Calculated properties

MS2 gives Hf_Ti^× (site 3 of 3) in ordered Hf0.25Ti0.75O2 in Cm, monoclinic (calculated in a cell of 36 atoms) a calculated largest gap near EF of 2.817 eV and a calculated HOMO-LUMO energy gap ΔEHL of 2.817 eV.
DFT-LDA gives Vac_Cd^× (site 3 of 3) in Pb4Cd3S5Te2 in P1, triclinic (28-atom simulation cell, with respect to the elemental phases) (remark: doubtful: it includes the strain energy of another functional's geometry) a formation enthalpy of 1.86 eV.